Computed values

optB86b-vdW on r2SCAN geometries run on Al3Sc [Pm-3m], Mg on Sc's site, rich limits set by the pure elements or spontaneous vacancies, ignoring other compounds (remark: not checked against measurements) finished: solution energy (Al-rich, Mg from bulk Mg) = 0.31 eV, solution energy (Sc-rich, Mg from bulk Mg) = 2.23 eV
r2SCAN+rVV10 on rescaled r2SCAN geometries run on TaN [P-6m2], boron trapped by the tantalum vacancy, B next to 2 N, including the vacancy's formation, B taken from α-rhombohedral B, removed Ta referred to the pure element (remark: not checked against measurements) finished: solution energy (without zero-point energy) = 5.27 eV
RPBE on rescaled r2SCAN geometries run on TiC [Fm-3m], H trapped at a vacancy of Ti, H next to 5 Ti, host C displaced off the lattice sites, including the vacancy's formation, H taken from H2 gas, removed Ti referred to the pure element (remark: not checked against measurements) finished: solution energy (without zero-point energy) = 4.76 eV, solution energy (with zero-point energy from r2SCAN) = 4.79 eV
r²SCAN run on an extra Sc atom in hydrogenated amorphous silicon carbonitride (SiCN:H) with 39% H, charge +2, Fermi level at mid-gap, mean over cells' lowest sites (remark: not checked against measurements; the glass is a bond-switching model; the glass settled further in some cells) finished: solution energy (against bulk Sc) = 1.50 eV, solution energy (against a free Sc atom) = -2.51 eV
RPBE on r2SCAN geometries run on TiN [Fm-3m], zinc-on-nitrogen substitution (Zn_N), rich limits set by the pure elements or spontaneous vacancies, ignoring other compounds (remark: not checked against measurements) finished: solution energy (Ti-rich, Zn from bulk Zn) = 4.36 eV, solution energy (N-rich, Zn from bulk Zn) = 6.12 eV
r²SCAN run on MoSi2 [I4/mmm], titanium-on-silicon substitution (Ti_Si), rich limits set by the pure elements or spontaneous vacancies, ignoring other compounds (remark: not checked against measurements; may not be converged with the cell's size) finished: solution energy (Mo-rich, Ti from bulk Ti) = 0.13 eV, solution energy (Si-rich, Ti from bulk Ti) = 0.84 eV
r²SCAN run on RuAl [Pm-3m], cobalt-on-ruthenium substitution (Co_Ru), rich limits set by the pure elements or spontaneous vacancies, ignoring other compounds (remark: not checked against measurements) finished: solution energy (Ru-rich, Co from bulk Co) = 0.40 eV, solution energy (Al-rich, Co from bulk Co) = -1.02 eV
r2SCAN+rVV10 run on a-SiOₓ (x = 1.75, Si40O70 model), one H2 molecule, at one cell's lowest site, centred 3.07 Å from the nearest atom of the undisturbed glass, closest contact H to O 2.85 Å (remark: not checked against measurements; the glass is a bond-switching model) finished: solution energy (from the free gas, negative if bound) = -0.13 eV, zero-point correction to the solution energy = 0.05 eV
rev-vdW-DF2 on r2SCAN+rVV10 geometries run on silicon-rich amorphous SiN:H containing 13 at.% hydrogen (modeled as Si52N56H16), one H2O molecule, at one cell's lowest site, centred 2.32 Å from the nearest atom of the undisturbed glass, closest contact H to N 1.83 Å (remark: not checked against measurements; the glass is a bond-switching model; for the intact gas, which may also react with the glass) finished: solution energy (from the free gas, negative if bound) = -0.54 eV
r²SCAN run on W [Im-3m], substitutional copper dopant (Cu_W) (remark: not checked against measurements) finished: solution energy (against bulk Cu) = 1.52 eV
optB86b-vdW on r2SCAN geometries run on WC [P-6m2], cobalt-on-tungsten substitution (Co_W) (remark: not checked against measurements) finished: solution energy (against bulk Co and bulk W) = 2.69 eV
PBEsol on r2SCAN geometries run on Rh atom dissolved interstitially in amorphous Ru70Ta30, relaxed from the largest voids, mean over sites (remark: not checked against measurements; a learned potential made the glass) finished: solution energy (against bulk Rh) = -0.33 eV
DD-PBE0 on r2SCAN geometries run on an extra Cu atom in borosilicate glass with four B to 15 Si, charge +1, Fermi level at mid-gap, mean over cells' lowest sites (remark: not checked against measurements; the glass is a bond-switching model) finished: solution energy (against a free Cu atom) = -2.11 eV
rev-vdW-DF2 on r2SCAN+rVV10 geometries run on a-Nb2O5, one H2 molecule, at one cell's lowest site, centred 2.43 Å from the nearest atom of the undisturbed glass, closest contact H to O 2.16 Å (remark: not checked against measurements; a learned potential made the glass) finished: solution energy (from the free gas, negative if bound) = -0.10 eV
PBEsol on rescaled r2SCAN geometries run on TaC [Fm-3m], oxygen trapped by the tantalum vacancy, O next to 5 Ta, host C displaced off the lattice sites, including the vacancy's formation, O taken from H2O with release of H2, removed Ta referred to the pure element (remark: not checked against measurements) finished: solution energy (without zero-point energy) = 5.32 eV, solution energy (with zero-point energy from r2SCAN) = 5.09 eV
RPBE on r2SCAN geometries run on WN [Pm-3m], molybdenum-on-tungsten substitution (Mo_W), rich limits set by the pure elements or spontaneous vacancies, ignoring other compounds (remark: not checked against measurements) finished: solution energy (W-rich, Mo from bulk Mo) = -0.02 eV, solution energy (N-rich, Mo from bulk Mo) = -0.50 eV
r²SCAN run on Zn atom dissolved interstitially in amorphous Si3N4, charge 0, mean over cells' lowest sites (remark: not checked against measurements; a learned potential made the glass; the guest binds to a flaw of the glass in some cells) finished: solution energy (against bulk Zn) = 0.69 eV, solution energy (against a free Zn atom) = -0.79 eV
r²SCAN run on NiAl [Pm-3m], cobalt-on-nickel substitution (Co_Ni) (remark: not checked against measurements) finished: solution energy (against bulk Co and bulk Ni) = 0.29 eV
DD-PBE0 on r2SCAN geometries run on interstitial Ni solute atom in hydrogen-containing amorphous silicon nitride (SiN:H, 20% H), charge +3, Fermi level at mid-gap, mean over cells' lowest sites (remark: not checked against measurements; the glass is a bond-switching model; charge or spin leaves the guest in some cells; the guest binds to a flaw of the glass in some cells) finished: solution energy (against a free Ni atom) = 1.62 eV
RPBE on r2SCAN geometries run on W2C [P-31m], silicon-on-carbon substitution (Si_C), the lowest of the inequivalent sites (remark: not checked against measurements) finished: solution energy (against bulk Si and diamond) = 3.41 eV
rev-vdW-DF2 on r2SCAN+rVV10 geometries run on SiOCN glass (H atomic fraction 11%, model stoichiometry Si40O40N18C10H14), one H2O molecule, at one cell's lowest site, centred 1.97 Å from the nearest atom of the undisturbed glass, closest contact H to O 1.88 Å (remark: not checked against measurements; the glass is a bond-switching model; for the intact gas, which may also react with the glass) finished: solution energy (from the free gas, negative if bound) = -0.73 eV
DD-PBE0 on r2SCAN geometries run on an extra Cu atom in amorphous Hf2Si2O5N2, charge -1, Fermi level at mid-gap, mean over cells' lowest sites (remark: not checked against measurements; a learned potential made the glass) finished: solution energy (against a free Cu atom) = -0.49 eV
r2SCAN+rVV10 on rescaled r2SCAN geometries run on CuAl2 [I4/mcm], carbon trapped by the aluminum vacancy, C next to 4 Al, including the vacancy's formation, C taken from CH4 with release of H2, removed Al referred to the pure element (remark: not checked against measurements) finished: solution energy (without zero-point energy) = 3.56 eV, solution energy (with zero-point energy from r2SCAN) = 3.00 eV
r2SCAN+rVV10 on r2SCAN geometries run on Mo interstitial in amorphous SiBCN with an H content of 8%, charge +2, Fermi level at mid-gap, mean over cells' lowest sites (remark: not checked against measurements; the glass is a bond-switching model; charge or spin leaves the guest in some cells; the guest binds to a flaw of the glass in some cells; the glass settled further in some cells) finished: solution energy (against bulk Mo) = 2.13 eV, solution energy (against a free Mo atom) = -3.86 eV
r2SCAN on r2SCAN+rVV10 geometries run on amorphous SiOC (9 at.% C, no H, modeled as Si42C10O64), one NO molecule, at one cell's lowest site, centred 2.91 Å from the nearest atom of the undisturbed glass, closest contact N to O 2.97 Å (remark: not checked against measurements; the glass is a bond-switching model; the search can miss sites where the gas takes an electron or reacts) finished: solution energy (from the free gas, negative if bound) = -0.13 eV
r²SCAN run on Ta2N [P-31m], cobalt-on-nitrogen substitution (Co_N), the lowest of the inequivalent sites (remark: not checked against measurements) finished: solution energy (against bulk Co and N2) = 5.85 eV
r2SCAN+rVV10 run on hydrogenated a-C containing 36 atom % H (C96H54 supercell), one NH3 molecule, at one cell's lowest site, centred 2.57 Å from the nearest atom of the undisturbed glass, closest contact H to H 2.25 Å (remark: not checked against measurements; the glass is a bond-switching model; for the intact gas, which may also react with the glass) finished: solution energy (from the free gas, negative if bound) = -0.52 eV, zero-point correction to the solution energy = 0.05 eV
optB86b-vdW on r2SCAN geometries run on V2N [P-31m], copper-on-vanadium substitution (Cu_V) (remark: not checked against measurements) finished: solution energy (against bulk Cu and bulk V) = 2.75 eV
HSE06 on r2SCAN geometries run on an extra Al atom in porous organosilicate glass (SiCOH) with two methyl groups to three Si, charge +1, Fermi level at mid-gap, mean over cells' lowest sites (remark: not checked against measurements; the glass is a bond-switching model) finished: solution energy (against a free Al atom) = -2.91 eV
PBEsol on rescaled r2SCAN geometries run on RhAl [Pm-3m], interstitial carbon atom (C_i), most stable site, C next to 2 Al and 4 Rh, C taken from CH4 with release of H2 (remark: not checked against measurements) finished: solution energy (without zero-point energy) = 5.59 eV, solution energy (with zero-point energy from r2SCAN) = 5.06 eV
r2SCAN+rVV10 on r2SCAN geometries run on Ca atom dissolved interstitially in amorphous SiO2, charge +1, Fermi level at mid-gap, mean over cells' lowest sites (remark: not checked against measurements; a learned potential made the glass) finished: solution energy (against bulk Ca) = -1.21 eV, solution energy (against a free Ca atom) = -3.45 eV
r²SCAN run on Sn atom dissolved interstitially in amorphous Ta75Si25, relaxed from the largest voids, mean over sites (remark: not checked against measurements; a learned potential made the glass) finished: solution energy (against bulk Sn) = 2.09 eV